{"formula": "C15 LuFe2", "case": "non-spin-polarized", "xc": "SCAN", "remark": "doubtful: it includes the strain energy of another functional's geometry", "ΔE relative to the FM-initialized calculation [meV per Fe atom]": 510.3}
{"formula": "FeGeSi", "sg": "Ima2, No. 46", "case": "ferromagnetic (100) sheets with alternating magnetization", "xc": "DFT (PBE)", "remark": "doubtful: it includes the strain energy of another functional's geometry", "ΔE relative to the FM-initialized calculation [meV per Fe atom]": 121.6}
{"formula": "ferberite (FeWO4)", "sg": "P2/c", "case": "no spin", "xc": "DFT (PBEsol)", "remark": "doubtful: it includes the strain energy of another functional's geometry", "ΔE relative to the FM-initialized calculation [meV per Fe atom]": 514.8}
{"formula": "iron monoboride (FeB)", "sg": "Pnma, No. 62", "case": "non-spin-polarized", "xc": "DFT (PBE)", "remark": "doubtful: it includes the strain energy of another functional's geometry", "ΔE relative to the FM-initialized calculation [meV per Fe atom]": 147.7}
{"formula": "hexagonal FeGe", "sg": "P6/mmm", "case": "no spin", "xc": "DFT (PBEsol)", "remark": "doubtful: it includes the strain energy of another functional's geometry", "ΔE relative to the FM-initialized calculation [meV per Fe atom]": 183.4}
{"formula": "Fe2Ta4S5Se5", "sg": "Cm, No. 8", "case": "non-spin-polarized", "xc": "DFT (PBE)", "remark": "doubtful: it includes the strain energy of another functional's geometry", "ΔE relative to the FM-initialized calculation [meV per Fe atom]": 31.96}
{"formula": "Fe3GaC", "sg": "Pm-3m, No. 221", "case": "non-spin-polarized", "xc": "DFT (PBEsol)", "ΔE relative to the FM-initialized calculation [meV per Fe atom]": 45.17}
{"formula": "FeSb", "sg": "P63/mmc", "case": "spins alternating (10-10) planes", "xc": "WC", "remark": "doubtful: it includes the strain energy of another functional's geometry", "ΔE relative to the FM-initialized calculation [meV per Fe atom]": -30.15}
{"formula": "FeNbAs2Cl2", "sg": "P-6m2, No. 187", "case": "non-spin-polarized", "xc": "DFT (PBEsol)", "remark": "doubtful: it includes the strain energy of another functional's geometry", "ΔE relative to the FM-initialized calculation [meV per Fe atom]": 0.45}
{"formula": "sodium iron trifluoride (NaFeF3)", "sg": "Cmcm, No. 63", "case": "non-spin-polarized", "xc": "DFT (r2SCAN)", "remark": "doubtful: it includes the strain energy of another functional's geometry", "ΔE relative to the FM-initialized calculation [meV per Fe atom]": 1517}
{"formula": "L10 FePd", "sg": "P4/mmm", "case": "no spin", "xc": "DFT (PBEsol)", "remark": "doubtful", "ΔE relative to the FM-initialized calculation [meV per Fe atom]": 723.2}
{"formula": "Li2Fe2PAs", "sg": "P4mm, No. 99", "case": "ferromagnetic (100) sheets with alternating magnetization", "xc": "DFT (PBEsol)", "remark": "doubtful: it includes the strain energy of another functional's geometry", "ΔE relative to the FM-initialized calculation [meV per Fe atom]": 0.30}
{"formula": "BiFeO3", "sg": "R3c", "case": "spins alternating (0001) planes", "xc": "DFT (PBEsol)", "remark": "doubtful", "ΔE relative to the FM-initialized calculation [meV per Fe atom]": -315.1}
{"formula": "SbFeO3", "sg": "R3c, No. 161", "case": "ferromagnetic (0001) sheets with alternating magnetization", "xc": "PW91", "remark": "doubtful: it includes the strain energy of another functional's geometry", "ΔE relative to the FM-initialized calculation [meV per Fe atom]": -566.0}
{"formula": "LiFePO4", "sg": "Fdd2", "case": "no spin", "xc": "DFT (PBE)", "ΔE relative to the FM-initialized calculation [meV per Fe atom]": 1799}
{"formula": "NaFeSn2O6", "sg": "C2/c", "case": "no spin", "xc": "rSCAN", "remark": "doubtful: it includes the strain energy of another functional's geometry", "ΔE relative to the FM-initialized calculation [meV per Fe atom]": 1448}